DFT results

Task: estimate the transition-state theory on rev-vdW-DF2//r2SCAN+rVV10 result for (2,4-dimethylpentadienyl)(ethylcyclopentadienyl)ruthenium adsorbed on a full inhibitor layer of butylphosphonic acid (bound by BuPO3H2 → PC4H10O3* + ½ H2; 5.6 per nm²) on clean (100) surface of TiN (10 Pa gas pressure, 1.78 nm² cell) (remark: not checked against measurements; its electronic state is in doubt; with estimated vibrations).
Answer: log10 of the equilibrium fractional coverage by the intact molecule, ignoring reactions (250 °C) -12.0

Task: estimate the transition-state theory on ωB97M-V//r2SCAN+rVV10 result for (cyclopentadienyl)tris(dimethylamido)hafnium adsorbed on a full inhibitor layer of methanesulfonic acid (bound by MeSO3H + OH* → CH3SO3* + H2O; 4.2 per nm²), less one molecule per cell, on amorphous HfO2 with 6.7 OH per nm² (1.19 nm² cell, gas at 10 Pa) (remark: not checked against measurements; one patch of a glass that a learned potential made; the reference layer relaxed to a lower form; with estimated vibrations).
Answer: log10 of the equilibrium fractional coverage by the intact molecule, ignoring reactions (250 °C) -6.1

Q: What does transition-state theory on optB88-vdW//r2SCAN+rVV10 give for MoF6 adsorbed on Cu(100) (clean surface) (10 Pa gas pressure, 1.01 nm² cell) (remark: not checked against measurements)?
A: The log10 of the equilibrium fractional coverage by the intact molecule, ignoring reactions (250 °C) is 0.0.

Task: estimate the transition-state theory on r2SCAN+rVV10 result for HfCl4 adsorbed on a full inhibitor layer of butylamine (bound by BuNH2 → C4H10N* + ½ H2; 6.1 per nm²) on W(110) (clean surface) (10 Pa gas pressure, 1.48 nm² cell) (remark: not checked against measurements; with estimated vibrations).
Answer: log10 of the equilibrium fractional coverage by the intact molecule, ignoring reactions (250 °C) -10.2

Task: estimate the transition-state theory on r2SCAN+rVV10 result for MoCl5 adsorbed on a full inhibitor layer of thiophene (bound by thiophene → C4H4S*; 2.6 per nm²) on Mo(110) (clean surface) (10 Pa gas pressure, 1.54 nm² cell) (remark: not checked against measurements; with estimated vibrations).
Answer: log10 of the equilibrium fractional coverage by the intact molecule, ignoring reactions (400 °C) 0.0

Task: estimate the transition-state theory on r2SCAN+rVV10 result for bis(acetylacetonato)dicarbonylruthenium adsorbed on a full inhibitor layer of bis(dimethylamino)dimethylsilane (bound by SiMe2(NMe2)2 + H* → SiC4H12N* + C2H7N; 2.1 per nm²) on amorphous SiO2 with 4.1 OH per nm² (1.45 nm² cell, gas at 10 Pa) (remark: not checked against measurements; one patch of a glass that a learned potential made; the slab has a lower form; with estimated vibrations).
Answer: log10 of the equilibrium fractional coverage by the intact molecule, ignoring reactions (250 °C) -8.0

Q: What does transition-state theory on HSE06-D3(BJ)//r2SCAN+rVV10 give for bis(ethylcyclopentadienyl)ruthenium adsorbed on a full inhibitor layer of trimethoxy(propyl)silane (bound by Si(nPr)(OMe)3 + H* → SiC5H13O2* + CH4O; 1.6 per nm²) on a-Ta2O5 (4.7 OH/nm²) (10 Pa gas pressure, 1.27 nm² cell) (remark: not checked against measurements; one patch of a glass that a learned potential made; the slab has a lower form; with estimated vibrations)?
A: The log10 of the equilibrium fractional coverage by the intact molecule, ignoring reactions (250 °C) is -5.2.

Task: estimate the transition-state theory on rev-vdW-DF2//r2SCAN+rVV10 result for trimethylgallium adsorbed on a full inhibitor layer of (dimethylamino)trimethylsilane (bound by SiMe3(NMe2) + H* → SiC3H9* + C2H7N; 2.7 per nm²) on amorphous Al2O3 with 7.2 OH per nm² (1.11 nm² cell, gas at 10 Pa) (remark: not checked against measurements; one patch of a glass that a learned potential made; the slab has a lower form; with estimated vibrations).
Answer: log10 of the equilibrium fractional coverage by the intact molecule, ignoring reactions (250 °C) -7.6